Calculated properties

krypton (Kr) (#166), at p = 8 GPa / rVV10 / ΔH relative to FCC -0.13 meV per atom
xenon (Xe) (#166), at p = 4 GPa / optB88-vdW / ΔH relative to FCC -0.23 meV per atom